DFT results

vacant N site near the interface of Si3N4 on both polar faces of GaN, 1.4 Å into the GaN from interface 1, the Ga face, (0001), of GaN against Si3N4, total charge +1, reaction: the N vacancy + H2 → 2 H on its cations; HISS (remark: one path at one site in one model; not checked against measurements); reverse barrier 2.20 eV